LAK ΔSCF on r²SCAN geometries gives an In atom (neighbours O at 2.06, 2.08, 2.10, 2.18 and 2.18 Å; nearest metal Ga at 3.01 Å; 3.03 Å from the defect) at interstitial H (charge +1; as a hydroxyl; nearest metals In at 2.5 Å, In at 2.6 Å, In at 2.8 Å, Ga at 2.9 Å and In at 3.0 Å) in indium gallium oxide (amorphous, 2 In per 1 Ga) (remark: not checked against measurements; a learned potential made the glass; includes a lasting rearrangement of the glass; without the cell's charged background, about 0.2 eV higher per unit of positive charge) an In 3d BE shift vs. mean In BE of the defect-free film of -0.24 eV.
r²SCAN+rVV10 predicts that the band of the Si-N stretch of NH2 bonded to Si (mixed with the motion of the slab's own bonds; 4 modes per cell) at the reacting site before the step N-H* + HfCl4 → N-HfCl3* + HCl on amorphous Si₃N₄ with surface NH₂ (4.3 nm⁻²) and NH (4.3 nm⁻²) (1.2 nm² surface cell) (remark: such values missed their lab check in r2SCAN+rVV10; one small patch, and a learned potential made the glass) has a harmonic wavenumber of the lowest mode in the band of 770 cm⁻¹, a position of the band's highest-lying mode in the harmonic approximation of 839 cm⁻¹, a harmonic vibrational frequency for an electric field normal to the surface of 810 cm⁻¹ and a harmonic IR band position for light polarized parallel to the surface of 789 cm⁻¹.
ωB97M-V/SMD//B3LYP-D4 gives the SiH₂(GeH₃)-GeH₃ + HO₂⁻ reaction in aqueous solution (Si–Ge bond oxidation, SiGe cluster model) (1 M etchant, +4 explicit H2O, multi-step oxidation) (remark: this method missed its lab check; ωB97M-V's barriers for Ge and SiGe are far above those from measured etch rates) a gas-phase electronic energy term in the Gibbs free energy barrier ΔG‡ at 25 °C of -73.1 kJ/mol, a continuum solvation contribution to the Gibbs energy of activation at 25 °C of 74.3 kJ/mol, a vibrational zero-point term in the activation Gibbs energy at T = 25 °C of -0.2 kJ/mol, a thermal enthalpy term in the activation free energy at 25 °C of 3.7 kJ/mol and a contribution of the entropy of activation to ΔG‡ at 25 °C (−TΔS‡) of 45.4 kJ/mol.
rev-vdW-DF2 on r²SCAN+rVV10 geometries gives single Ir adatom on a free-standing pristine 1T-PtS₂ monolayer (remark: the same calculation in r2SCAN+rVV10 missed its lab check; at its deepest site the atom has taken the place of one Pt, which it pushed off) an E_bind at the most favourable binding site, free-atom reference, positive when bound of 4.92 eV.
transition-state theory on RPBE with r²SCAN+rVV10's prefactor gives a single Au adatom at an A step (with a square microfacet) of Ir(111) (remark: the same calculation in r2SCAN+rVV10 missed its lab check on barriers) a step-edge diffusion hop rate per path along the lower side of the step at 25 °C of 210000 s⁻¹, a step-edge diffusion hop rate per path along the lower side of the step at 100 °C of 5.7e+06 s⁻¹, a step-edge diffusion hop rate per path along the lower side of the step at 250 °C of 2.5e+08 s⁻¹ and a step-edge diffusion hop rate per path along the lower side of the step at 400 °C of 2e+09 s⁻¹.
HSE06 ΔSCF on r²SCAN+rVV10 geometries predicts that a C atom (bonded to 3 H and O) of intact adsorbed MeOH on pristine (1-102) facet of α-phase Al₂O₃ (surface coverage 0.82 nm⁻²) has a C 1s core ionization energy (relative to the vacuum level of the surface with no adsorbate, calibrated using one experimental peak) of 292.11 eV.
DFT-r2SCAN gives an O atom (bonded to 2 In and 1 Ga; 3.76 Å from the defect) at an O vacancy with one H 2.2 Å away (charge -1; as H on metal; the missing O was bonded to 2 Ga and 1 Zn; the metals nearest to the vacant site are Ga at 1.6 Å, Ga at 1.6 Å, Zn at 2.1 Å, Ga at 3.2 Å and Zn at 3.4 Å) in a-InGaZnO₄ (cooling rate 3 K/ps) (remark: not checked against measurements; a learned potential made the glass; metals trap two of the electrons, and in HSE06 such forms are almost never as stable as charge +1; without the cell's charged background, about 0.2 eV higher per unit of positive charge; with the core hole its sign may differ) a ΔEB(O 1s, initial state) with respect to the pristine-film O average of -0.21 eV and an initial-state O 1s core-level binding energy shift relative to the same atom in the defect-free structure of -0.01 eV.
harmonic transition-state theory on r²SCAN+rVV10//rev-vdW-DF2 gives the reaction Cu(P(CH3)3)(acac)* → Cu(CH3C(O)CHC(CH2)O)(P(CH3)3)* + H* on Al-terminated θ-CuAl2(001) precovered with 21.9 Cu per nm² (1.83 nm² cell, acac: acetylacetonate) (remark: the same calculation in rev-vdW-DF2 missed its lab check on clean surfaces' barriers; the surface itself rearranges; counts from the reactant's rearranged layer; the top may be too high, as its layer is in a higher form than the reactant's; the layer is metastable; may be too fast, as any rise to the separated fragments isn't counted) a log10 of the reactive sticking coefficient at 300 °C of 0.0.
TASK predicts that an interface-adjacent O vacancy for o-HfO₂(100) on a-SiO₂ (0.4 Å on the HfO₂ (orthorhombic) side of interface 2, site bonded to 2 hafnium atoms) (remark: one site in one model; the same calculation in HSE06 missed its lab check) has a defect charge transition energy (+2/0) above the valence band edge of orthorhombic HfO₂ of 4.19 eV and a defect charge transition energy (0/-2) above the valence band edge of orthorhombic HfO₂ of 4.97 eV.
RPBE predicts that Zn diffusion along the symmetric tilt grain boundary of hcp Ru with boundary plane (20-21) and tilt axis [1-210] (remark: the same calculation in r2SCAN missed its lab check) has an energy of substitutional Zn relative to the lowest-energy Zn configuration there of 0.00 eV and an energy of the Zn–vacancy complex on Ru sites above the most stable Zn configuration there of 1.61 eV.
DFT-r2SCAN predicts that hydrogen interstitial defect in amorphous In-Ga-Zn oxide of metal composition In:Ga:Zn = 1:1:4 (realization no. 2 of the 156-atom cell) (remark: a learned potential made the glass; the activation energy is too high, to judge by measurements) has a minimax barrier for long-range diffusion starting at the lowest-energy site, charge state +1 of 1.16 eV.
r²SCAN-D4//ωB97X-D3(BJ) predicts that the gas-phase ion-pair formation e⁻ + As(NEtMe)2(OH) → As(NEtMe)(OH)⁻ + NEtMe⁺ (rearranged) + e⁻ (remark: not checked against measurements) has a 0 K thermochemical limit for the reaction of 6.89 eV.